Crystal; Symmetry; Functional; Linear birefringence; Refractive index n
LiMgAsO4; Pnma; HSE06, of the electrons alone, at long wavelengths; 0.043; 1.664
TiOF2; Cc; r²SCAN, of the electrons alone; 0.523; 1.948
CaTaVO6; Cm, monoclinic; r²SCAN, of the electrons alone, at long wavelengths; 0.269; 2.080
tantalum pentafluoride; C2/m, monoclinic; HSE06, of the electrons alone, at long wavelengths; 0.006; 1.358
CeNBr; P4/nmm, tetragonal; r²SCAN, of the electrons alone, at long wavelengths; 0.617; 2.786
Nowotny–Juza lithium zinc phosphide; -; HSE06, of the electrons alone, at long wavelengths; 0.000; 2.890
LiTlHgTe2; I-4m2, tetragonal; r²SCAN, of the electrons alone; 0.129; 3.328
Na2PtS2; C2/m, monoclinic; r²SCAN, of the electrons alone, at long wavelengths; 0.951; 2.350
KBeBO3; P63/m; r²SCAN, of the electrons alone, at long wavelengths; 0.097; 1.562
indium(III) selenide; P-3m1, trigonal; HSE06+D3, of the electrons alone, at long wavelengths; 0.316; 2.943
Bi2O2(CN2); Cmce; r²SCAN, of the electrons alone, at long wavelengths; 0.301; 2.620
ordered TlBr0.5Cl0.5; Fm-3m, cubic; r²SCAN, of the electrons alone, at long wavelengths; 0.000; 2.324
AgBSe2; I-42d; r²SCAN, of the electrons alone, at long wavelengths; 0.144; 2.850
Sc3In3SnSe7; R3; r²SCAN, of the electrons alone, at long wavelengths; 0.102; 3.623
Na2LiPS4; I-42m, tetragonal; r²SCAN, of the electrons alone, at long wavelengths; 0.046; 2.055
spinel magnesium indium selenide; -; r²SCAN, of the electrons alone, at long wavelengths; 0.000; 2.612